Q: What does r2SCAN-D4//PBE0-D3(BJ) give for gaseous IrBr4 (remark: a ground state's spin is unsure)?
A: The energy of the quartet relative to the doublet is -8.5 kJ/mol.

Task: estimate the ωB97M-V//PBE0-D3(BJ) result for gaseous CoCp2 (remark: a ground state's spin is unsure).
Answer: energy of the quartet relative to the doublet 11.2 kJ/mol

Task: estimate the r2SCAN-D4//ωB97X-D3(BJ) result for gaseous Ir(NH2NH)F5 (remark: spin-contaminated; strong spin-orbit coupling is left out).
Answer: energy of the quartet relative to the doublet 57.3 kJ/mol

Q: What does r2SCAN-D4//ωB97X-V give for gaseous Ni(CH3N(CH3)CHCH(CH3)O)(dmap) (dmap: 1-dimethylamino-2-propoxide) (remark: spin-contaminated)?
A: The energy of the quartet relative to the doublet is 68.3 kJ/mol.

Task: estimate the ωB97M-V//PBE0-D3(BJ) result for gaseous ZrEt (remark: a ground state's spin is unsure).
Answer: energy of the quartet relative to the doublet 15.0 kJ/mol

Q: What does ωB97M(2)//PBE0-D3(BJ) give for gaseous Co(dmamp)2 (dmamp: 1-dimethylamino-2-methyl-2-propoxo)?
A: The energy of the quartet relative to the doublet is 67.4 kJ/mol.

Q: What does PBE0-D3(BJ) give for gaseous Zr(NMe2) (remark: a ground state's spin is unsure)?
A: The energy of the quartet relative to the doublet is -1.0 kJ/mol.

Task: estimate the ωB97M-V//ωB97X-D3(BJ) result for gaseous Co(NH2NH)Cp.
Answer: energy of the quartet relative to the doublet 14.5 kJ/mol

Q: What does ωB97M-V//PBE0-D3(BJ) give for gaseous TaMe2 (remark: a ground state's spin is unsure)?
A: The energy of the quartet relative to the doublet is 18.4 kJ/mol.

Task: estimate the ωB97M(2)//PBE0-D3(BJ) result for gaseous ZrF (remark: a ground state's spin is unsure).
Answer: energy of the quartet relative to the doublet 16.1 kJ/mol